1. Bi$_{2}$CsTl$_{6}$ (space group P4/mmm): r2SCAN+rVV10 unscreened plasma energy of free electrons 3.87 eV, least unscreened plasma energy over polarisations 3.81 eV, lowest plasmon 9.47 eV, plasmonic quality −ε1/ε2 at 633 nm 0.17, sunlight absorbed by an opaque piece 38 %, daylight through a 10 nm film 20 %
2. Se$_{7}$TeZn$_{8}$ (space group F$\bar{4}$3m): HSE06 hybrid DFT calculated band gap with spin-orbit coupling 1.94 eV
3. CGe$_{2}$Mo$_{2}$Y$_{2}$ (space group C2/m): r2SCAN meta-GGA absorption of a small sphere in water (400 to 700 nm) 13 μm²/μm³, absorption of a small sphere in water (700 to 1350 nm) 5.1 μm²/μm³
4. FHMgO (space group P2$_{1}$2$_{1}$2$_{1}$): r2SCAN shifted to the HSE06 gap onset of direct absorption at 1 per μm 7.77 eV, calculated onset above band gap 0.08 eV, onset of direct absorption at 10 per μm 8.61 eV, direct absorption at 589 nm 0.00 per μm, efficiency of an ideal solar cell 0.5 μm thick by direct absorption 0.0 %
5. NiS$_{3}$Se$_{4}$Y$_{8}$ (space group R$\bar{3}$m): r2SCAN meta-GGA shear modulus 48.1 GPa, Young's modulus 120 GPa, Poisson ratio 0.25, density 5.36 g/cm³, hydrostatic bulk modulus 79.1 GPa, universal anisotropy index 0.74
6. AcC$_{2}$LiN$_{4}$ (space group P2$_{1}$/m): r2SCAN meta-GGA nearest neighbours (C–N) 1.22 Å, nearest neighbours (Li–N) 2.07 Å, nearest neighbours (Ac–N) 2.67 Å
7. Ba$_{2}$Ga$_{4}$Pd$_{5}$ (space group Fmmm): r2SCAN meta-GGA reflectance (450 nm) 40 %, reflectance (550 nm) 58 %, reflectance (633 nm) 63 %, reflectance (650 nm) 63 %
8. Fe$_{14}$MoSi (space group Cmmm): r2SCAN + SOC spin magnetisation 2.11 T